Calculated properties

Within r²SCAN, Ba₂PtCu₆Ga in R3̄m is found to have an absorption of a small sphere in water (400 to 700 nm) of 24 μm²/μm³ and an absorption of a small sphere in water (700 to 1350 nm) of 5.7 μm²/μm³. RbCd4As2P in R-3m was studied in r²SCAN+rVV10, where its absorption of a small sphere in water (400 to 700 nm) equals 6.6 μm²/μm³ and its absorption of a small sphere in water (700 to 1350 nm) equals 2.2 μm²/μm³. La₃Mg₃IrAu₂ in P6̄2m was studied in r²SCAN, where its absorption of a small sphere in water (400 to 700 nm) equals 23 μm²/μm³ and its absorption of a small sphere in water (700 to 1350 nm) equals 6.3 μm²/μm³. ordered Hf₀.₅Zr₀.₅Al in P4/mmm was studied in r²SCAN, where its absorption of a small sphere in water (400 to 700 nm) equals 15 μm²/μm³ and its absorption of a small sphere in water (700 to 1350 nm) equals 7.1 μm²/μm³.